Simulation summary

ordered W0.5Mo0.5Se0.25Te1.75 [#6] (-1.5% [010] uniaxial strain, lateral dimensions fixed) was studied in rev-vdW-DF2, where its mean nearest-neighbour (NN) spacing equals 2.681 Å, its minimum first-shell distance around Mo equals 2.562 Å and its largest Mo–ligand distance in the first coordination shell equals 2.746 Å.
ordered Cd0.5Zn0.5SnO3 [#146] was studied in GGA-PBEsol, where its elastic tensor component C13 equals 92.14 GPa, its elastic tensor component C33 equals 179.7 GPa, its elastic tensor component C44 equals 27.56 GPa, its ν (Hill average) equals 0.362, its vL (polycrystal) equals 5.471 km s⁻¹ and its transverse acoustic velocity vT in polycrystalline form equals 2.542 km s⁻¹.
Within GGA-PBEsol, NbMoCo4 [F-43m] is found to have an average DOS within approximately ±0.2 eV of the Fermi level of 1.799 states/eV per atom.
Within GGA-PBE, ZrMoCN [#160] is found to have a density of 7.778 g/cm3, a mean nearest-neighbour (NN) spacing of 2.217 Å, an a of 3.187 Å, a lattice parameter c of 15.52 Å and an average distance from the Mo site to its 6 nearest neighbors of 2.224 Å.